| Formula | Symmetry | Case | Theory | Remark | Result |
|---|---|---|---|---|---|
| Mg2Sc | P63/mmc | (10-10) surface, 5.5 Å film | AM05 | - | density of states within about 0.2 eV of the Fermi level 1.477 states/eV per atom |
| Mg2LaNi | Cmcm | - | r²SCAN | - | density of states within about 0.2 eV of the Fermi level 0.551 states/eV per atom |
| TiNbO4 | Cmmm | (100) surface, 13.2 Å film | GGA-PBEsol | - | density of states within about 0.2 eV of the Fermi level 0.476 states/eV per atom |
| NbSSe | Pm | - | PBE+rVV10L | - | density of states within about 0.2 eV of the Fermi level 0.787 states/eV per atom |
| CoAgCu | P2₁/m | - | GGA-PBE | - | density of states within about 0.2 eV of the Fermi level 0.826 states/eV per atom; spin polarisation near the Fermi level -64.28 %; largest spin moment on one atom 1.719 μB |
| ZrGa3 | I4/mmm | - | r²SCAN | - | density of states within about 0.2 eV of the Fermi level 0.268 states/eV per atom; mean Fermi velocity 7.796 10⁵ m/s |
| HfSi | - | (101̄0) slab, thickness ~13 Å, Pt replacing the outermost Si atoms | GGA-PBE | - | density of states within about 0.2 eV of the Fermi level 0.531 states/eV per atom |
| HfTiS2Se2 | Cm | - | LDA | doubtful | density of states within about 0.2 eV of the Fermi level 0.125 states/eV per atom |
| (110)-oriented Na₂CdSi surface | F4̄3m | t_film = 4.9 Å | GGA-PBE | doubtful | density of states within about 0.2 eV of the Fermi level 0.107 states/eV per atom |
| HfPtS2Te2 | Pm | sheet, 1 layer | RPBE | - | density of states within about 0.2 eV of the Fermi level 0.274 states/eV per atom |
| HfTiNbN3 | I4mm | (110) surface, 6.6 Å film | RPBE | - | density of states within about 0.2 eV of the Fermi level 0.422 states/eV per atom |
| (001)-oriented B1 ScSe surface | - | t_film = 13.5 Å | rSCAN | - | density of states within about 0.2 eV of the Fermi level 0.559 states/eV per atom |